First-principles data

According to HSE06@PBE, an ultrathin sheet of Bi2Te2Se (on the lattice of Bi2Te2S) (remark: doubtful) has a CBM depth below vacuum of 4.07 eV.